DFT results

Within DFT (r2SCAN), an O atom (bonded to 1 In, 1 Ga and 1 Zn at 1.88 to 2.04 Å) in a-In–Ga–Zn–O with cation ratio In:Ga:Zn = 1:4:1 (quenched structure 7, no defects) (remark: such values missed their lab check; a learned potential made the glass) is found to have a ¹⁷O quadrupole coupling constant (C_Q) of 4.29 MHz and an EFG asymmetry parameter η of 0.30. An H atom (neighbours Zn at 1.77 Å (which has 3 O), Zn at 1.95 Å (3 O), In at 1.97 Å (5 O); nearest O at 2.88 and 2.92 Å) at an O vacancy holding one H (charge +1; as H on metal; the missing O was bonded to 1 In and 2 Zn; nearest metals Zn at 1.8 Å, Zn at 1.9 Å, In at 2.0 Å, In at 3.2 Å and In at 3.7 Å) in amorphous In-Zn-O with In:Zn = 5:1 was studied in HSE06 on r2SCAN geometries (remark: such values missed their lab check, which had only other elements; a learned potential made the glass), where its ²H C_Q equals -0.041 MHz and its EFG asymmetry parameter η equals 0.50. Within HSE06 on r2SCAN geometries, an O atom (bonded to 4 Zn; 2.96 Å from the defect) at an O vacancy holding one H (charge +1; as H on metal; the missing O was bonded to 1 Ga and 2 Zn; nearest metals Ga at 1.7 Å, Zn at 2.0 Å, Zn at 2.1 Å, Ga at 3.0 Å and Zn at 3.4 Å) in amorphous Ga-Zn oxide (Ga:Zn = 1:2) (remark: such values missed their lab check; a learned potential made the glass) is found to have a ¹⁷O quadrupole coupling constant (C_Q) of -1.52 MHz. An N atom (in C4H12HfN2; bonded to 2 C and Hf) of the adsorbed product of the step Hf(NMe2)3* → Hf(NMe2)2* + NMe2* (earlier: Hf(NMe2)4 dissociates at its bond to NMe2) on bare amorphous InGaZnO4 (coverage 0.86 per nm²) was studied in r2SCAN ΔSCF on r2SCAN+rVV10 geometries (remark: its lab check passed, but had no case like this; one small patch, and a learned potential made the glass; the product may have lower forms), where its N 1s binding energy (referenced to the vacuum level of the adsorbate-free surface, calibrated to one measured line) equals 403.09 eV. Within optB88-vdW//rev-vdW-DF2, splitting of Ru(PF3)3* into Ru(PF3)2* + PF3* on the mixed aluminum/ruthenium-terminated RuAl(110) surface (remark: this method puts whole depositions too far uphill; a pose with a barely broken bond is lower) is found to have a reaction energy at infinite separation of the adsorbed species of -0.58 eV. Within rev-vdW-DF2 on r2SCAN+rVV10 geometries, the reaction Ge-Ge + NH3 → Ge-NH2 + H-Ge of one molecule with one Ge-Ge bond in GeSe (amorphous) (at one 2.5 Å bond picked for a low transition state and for a low product, with the attacked Ge bonded to 3 Se and 1 Ge, and the leaving Ge to 4 Ge at angles of 82°, 107° and 112° to the bond) (remark: the same calculation in r2SCAN+rVV10 missed its lab check on reaction energies; a learned potential made the glass) is found to have a reaction energy relative to the gas-phase molecule and the pristine glass (negative = exothermic) of 0.59 eV. The reaction Cl* + AlMe2* → AlMe2Cl (ligand's removal by a reducing agent's fragment; following AlMe2Cl → AlMe2* + Cl*; the grafted Al is bonded to two Al of the surface) on unpassivated Al(111) surface (in-plane supercell area 1.10 nm²) was studied in RPBE//r2SCAN+rVV10 (remark: not checked against measurements), where its E_rxn to fully separated products equals -0.23 eV, its reaction energy, final state = products on the surface before desorption equals -0.31 eV and its product desorption energy equals 0.09 eV. One Kr atom in LaAlO3 (amorphous) (at the bottleneck in one periodic cell, closest contact 2.56 Å between Kr of the gas and O of the glass, opening centred 1.81 Å from the nearest atom of the undisturbed structure) was studied in rev-vdW-DF2 on r2SCAN+rVV10 geometries (remark: not checked against measurements; a learned potential made the glass; bonds of the glass change; what the saddle joins is unconfirmed; the barrier is only a lower bound for its path; a lower path may be missing), where its permeation barrier (highest point on the lowest-barrier path through the glass, relative to the free gas) equals 3.45 eV and its migration energy Em (deepest site to the peak of the lowest-barrier path across the glass) equals 2.27 eV. Sn on P's site in zinc-blende GaP (F-43m) (charge 0, spin 1/2, about C1 symmetry, nucleus: Sn with 4 Ga at 2.52 to 2.66 Å, part of the defect and with the most spin) was studied in DD-PBE0 on HSE06 geometries (remark: the isotropic part lacks core polarization), where its ¹¹⁹Sn isotropic hyperfine parameter equals 204 MHz and its anisotropic ¹¹⁹Sn hyperfine coupling constant b (A∥ = a + 2b) equals -292 MHz. Within r2SCAN molecular dynamics, the recoil ejection of Ge from the surface of clean Si0.5Ge0.5(100) with the p(2×2) buckled-dimer reconstruction (individual trajectory of germanium recoiling perpendicularly outward from 0.05 Å below the slab's highest atom, initial kinetic energy 8.459 eV, 3 Ge–Si bonds to the surface, 0 K, 1.22 nm² cell) is found to have a normal kinetic energy of the Ge atom at 10.69 fs of 7.80 eV, a normal kinetic energy of the Ge atom at 23.09 fs of 6.18 eV, a normal kinetic energy of the Ge atom at 37.33 fs of 4.40 eV, a normal kinetic energy of the Ge atom at 51.22 fs of 3.28 eV, a normal kinetic energy of the Ge atom at 70.45 fs of 2.40 eV and a normal kinetic energy of the Ge atom at 92.23 fs of 1.79 eV. A vacancy–silicon defect pair (Vac_O–Si_La) in hexagonal La2O3 (P-3m1, No. 164) (charge 0, spin 1/2, on the O site with 4 La at a mean 2.39 Å, about Cs symmetry, nucleus: La with 6 O at 2.33 to 2.83 Å, 3.87 Å from the atom with the most spin) was studied in r2SCAN on HSE06 geometries (remark: this charge is never the stable one), where its net unpaired spin inside the atomic Voronoi polyhedron equals 0.154 electrons. Within ωB97M-V//r2SCAN+rVV10, the reaction Al(SCH3)2* + F* + CH3SH(g) → Al(SCH3)3* + HF(g) at a top Al atom (originally bonded to 3 F and 3 O) on fluorine-passivated α-Al2O3(0001) with 10.2 fluorine atoms per nm² (1.37 nm² supercell with the surface rebuilt) (remark: not checked against measurements; a state may be metastable; the surface has many rebuilt forms, and lower ones may exist) is found to have a reaction energy ΔE for taking up the ligand of 0.62 eV. Zn on Si's site next to interstitial Cr in diamond cubic Si (Fd-3m) (net spin 4 μB at charge 0 and 5 μB at charge -1) was studied in DD-r2SCAN (remark: from an extrapolated curve; such barriers missed their lab check, and real ones can be far lower), where its electron capture barrier Eb (classical, CCD, initial charge state q = 0) equals 0.19 eV. The etch step *MoCl + *Cl → MoCl2(g) (the Mo is an adatom, and takes Cl from the terrace) on Mo(110) with 3.6 Cl/nm² on the terrace (1.12 nm² slab cell) was studied in r2SCAN+rVV10 (remark: not checked against measurements; a higher saddle may lie on the way), where its barrier height equals 0.35 eV and its reverse barrier from the adsorbed products equals 0.51 eV. Interstitial H (charge +1; 2.1 Å into the amorphous SiO2 from the interface; nearest its centre are H at 0.0 Å, O at 1.0 Å and O at 2.1 Å) in a stack of orthorhombic Hf0.5Zr0.5O2(100) on amorphous SiO2 was studied in PBEsol on HSE06 geometries (remark: atoms' shifts narrowly missed their lab check; one small model of the interface; the alloy is an ordered stand-in), where its defect-induced O 1s XPS binding energy shift in the initial-state approximation, averaged over the 2 atoms forming the higher-valued of 2 sets located 3.5 Å from the center of the defect equals 0.30 eV, its defect-induced initial-state ΔEB(Si 2p) for one atom at a distance of 3.5 Å from the defect center equals 0.27 eV and its defect-induced initial-state ΔEB(O 1s) for one atom at a distance of 3.6 Å from the defect center equals 0.24 eV. Within hybrid DFT (HSE06), a zinc–aluminum defect pair (Zn_Ga–Al_Ga) in β-Ga2O3 (charge 0, spin 1/2, on the Ga site with 4 O at a mean 1.84 Å and the Ga site with 6 O at a mean 2.00 Å, about C1 symmetry, nucleus: O with 3 Ga at 1.86 to 2.00 Å, 2.45 Å from the atom with the most spin) is found to have a l = 1 component of the spin population in the atom's PAW sphere of 0.170 electrons.